Simulation summary

CrCo2Ir2ZnGa2 in P4mm by BEEF-vdW => density of states within about 0.2 eV of the Fermi energy 0.511 states/eV per atom, spin polarization near the Fermi level 43.63 %, largest on-site spin moment 2.102 μB
tetragonal Sn₂GePb in #122, under uniaxial strain of +1.5% in the [001] direction by TM => density of states within about 0.2 eV of the Fermi energy 0.104 states/eV per atom
orthorhombic Pd₄NiCuSn₂ in #47, +1.5% shear, axes [010] and [001] by r2SCAN => density of states within about 0.2 eV of the Fermi energy 0.391 states/eV per atom, energy relative to the unstrained structure 0.746 meV/atom, shear stress 1.053 GPa
tetragonal HfTiRhAg₃ in #99 by v2-sregTM => density of states within about 0.2 eV of the Fermi energy 0.498 states/eV per atom, spin polarization near the Fermi level 15.29 %, largest on-site spin moment 0.457 μB
tetragonal ZrCu₈ in #139, fixed ZrPt₈ cell by PBEsol => density of states within about 0.2 eV of the Fermi energy 0.705 states/eV per atom
monoclinic W₄Ir₃RhCo₂ in #5, fixed Ru₄Ir₃RhCo₂ cell by rMS-RPBEl => density of states within about 0.2 eV of the Fermi energy 0.738 states/eV per atom
LuNi4Ga2Al in R-3m, +1% biaxial strain in the (10-10) plane, other dimensions held by HSE06 => density of states within about 0.2 eV of the Fermi energy 0.335 states/eV per atom, energy relative to the unstrained structure 2.388 meV/atom, mean in-plane normal stress in the tension-positive convention 2.636 GPa
V3Ni in Pm-3n, +1.2% biaxial strain in the (001) plane by optB88-vdW => density of states within about 0.2 eV of the Fermi energy 1.529 states/eV per atom